- SiGe₃ in R3m: GGA-PBEsol cell volume per atom 22.0 Å3/atom